First-principles data

| Crystal | Symmetry | Theory | Result |
|---|---|---|---|
| ilmenite-type MgMnO3 | - | r²SCAN+U | formation energy from the elements -2.39 eV per atom |
| LiNi2O4 | Imma | r²SCAN+U | net magnetic moment μ 0.14 Bohr magnetons per atom |
| VNi2As | P63/mmc | a learned potential, on a structure that the potential relaxed and DFT didn't | volume of the MLFF-optimized structure without DFT optimization 12.50 Å3/atom; MLFF formation energy E_form of the MLFF-optimised structure without DFT re-optimisation -0.240 eV per atom; machine-learned force field energy above the hull of competing phases (MLFF-optimised geometry, not optimised by DFT) 166 meV/atom |
| BaGa5Si3 | P21/m | a learned potential, harmonic, on a structure that the potential relaxed and DFT didn't | lowest Γ-point optical phonon frequency from a machine-learned potential (negative if imaginary) 18 cm⁻¹; MLIP highest zone-center phonon frequency without the non-analytical correction 525 cm⁻¹; MLIP-predicted frequency of the softest cell-doubling mode (negative for an unstable mode) 12 cm⁻¹; imaginary soft-mode frequency from an ML potential (most negative value, 0 if none) 0 cm⁻¹; highest phonon frequency from a machine-learned interatomic potential 525 cm⁻¹; ⟨ωph⟩ (ML potential) 195 cm⁻¹ |
| ZnGeSiO5 | P2/c | r²SCAN+rVV10 | net magnetic moment μ 0.00 Bohr magnetons per atom |
| TiW3N4 | Pm-3m | r2SCAN | calculated energy band gap 0.00 eV |
| Mg3ZnS4 | P-43m | r2SCAN | shear modulus G 24 GPa; Young's modulus (Y) 63 GPa |
| Gd3O4 | Pnma | r2SCAN | largest atomic magnetic moment 6.99 μ_B; μ0M 0.00 T; min(E_non-FM) − EFM -33 meV per magnetic atom |